NaAgS2O3·H2O (space group Pc, No. 7) by r2SCAN meta-GGA → electrons per atom (filled shells, O 2p) 4.9, band centre from the valence band top (filled shells, O 2p) -4.96 eV
Ca3Ni3Si2 (space group Pnma) by r2SCAN meta-GGA → electrons per atom (filled shells, Ni 3d) 9.0, band centre from the Fermi level (filled shells, Ni 3d) -2.06 eV, electrons per atom (filled shells, Si 3p) 3.6, band centre from the Fermi level (filled shells, Si 3p) -3.11 eV
Sr5Rh2Bi (space group I4/mcm, No. 140) by r2SCAN meta-GGA → electrons per atom (filled shells, Rh 4d) 9.0, band centre from the Fermi level (filled shells, Rh 4d) -1.62 eV, electrons per atom (filled shells, Bi 6s) 1.9, band centre from the Fermi level (filled shells, Bi 6s) -10.83 eV, electrons per atom (filled shells, Bi 6p) 4.8, band centre from the Fermi level (filled shells, Bi 6p) -2.31 eV
Ca3Co8B6 (space group Fmmm, No. 69) by r2SCAN meta-GGA → electrons per atom (filled shells, Co 3d) 7.9, band centre from the Fermi level (filled shells, Co 3d) -1.93 eV, electrons per atom (filled shells, B 2p) 2.7, band centre from the Fermi level (filled shells, B 2p) -3.66 eV
SrPb2NpO6 (space group R3) by r²SCAN+U → electrons per atom (filled shells, Pb 6s) 1.9, band centre from the valence band top (filled shells, Pb 6s) -5.61 eV, electrons per atom (filled shells, Pb 6p) 0.9, band centre from the valence band top (filled shells, Pb 6p) -2.78 eV, electrons per atom (filled shells, Np 6d) 1.7, band centre from the valence band top (filled shells, Np 6d) -3.42 eV
Pd12Ag3Au (space group P4/mmm, No. 123) by r2SCAN meta-GGA → electrons per atom (filled shells, Pd 4d) 9.3, band centre from the Fermi level (filled shells, Pd 4d) -2.26 eV, electrons per atom (filled shells, Ag 4d) 9.8, band centre from the Fermi level (filled shells, Ag 4d) -4.20 eV, electrons per atom (filled shells, Au 5d) 9.7, band centre from the Fermi level (filled shells, Au 5d) -3.97 eV
Pd6Ag2BAs (space group R-3) by r2SCAN meta-GGA → electrons per atom (filled shells, As 4s) 1.6, band centre from the Fermi level (filled shells, As 4s) -12.22 eV, electrons per atom (filled shells, As 4p) 3.6, band centre from the Fermi level (filled shells, As 4p) -4.65 eV
Hf2ZnC (space group R3m) by r2SCAN meta-GGA → electrons per atom (filled shells, Hf 5d) 3.0, band centre from the Fermi level (filled shells, Hf 5d) -2.48 eV, electrons per atom (filled shells, Zn 3d) 9.9, band centre from the Fermi level (filled shells, Zn 3d) -6.88 eV, electrons per atom (filled shells, C 2p) 3.3, band centre from the Fermi level (filled shells, C 2p) -3.45 eV